DFT results

| crystal | space group | case | method | remark | result |
|---|---|---|---|---|---|
| HgCuTeBr | Pmma | - | HSE06+D3 | - | computed energy band gap 1.97 eV |
| Ta4Ag3Al4C2 | P-3m1 | - | r²SCAN, Reuss's bound at 300 K | - | BR (300 K, r2SCAN) 144.2 GPa |
| Zn23Pt8Ca | P4/mmm | - | PBEsol | - | magnetic moment 0.00 μB/atom |
| Ir3OsY2(10-11) | R-3m | - | r²SCAN | - | vacuum work function 2.99 eV |
| Hg6Ti2Hf7 | P-3c1 | - | r²SCAN | - | shear modulus 34 GPa; E-modulus 91 GPa |
| MgMoN2 | R3m | - | r²SCAN | - | shear modulus 199 GPa; E-modulus 476 GPa |
| Ac3GaN4 | Pnma | - | r²SCAN+rVV10 | - | magnetic moment 0.00 μB/atom |
| Sn3Y5(0001) | P63/mcm | - | r²SCAN | - | surface energy σ 1.04 J m-2 |
| In3CuSe5 | P21 | - | r²SCAN+rVV10 | - | mean atomic volume 26.7 Å³ per atom |
| V2SiC | P63/mmc | - | r²SCAN | - | formation enthalpy -0.59 eV atom⁻¹ |
| Rb2In2Te3Se | Fmm2 | - | the study of doping limits (r²SCAN+rVV10, against HSE06's band edges) | - | n-type Fermi-level limit below EC 0.01 eV |
| SnGe5 | P-1 | (1-20) surface | r²SCAN+rVV10 | may be polar | surface energy σ 1.18 J m-2 |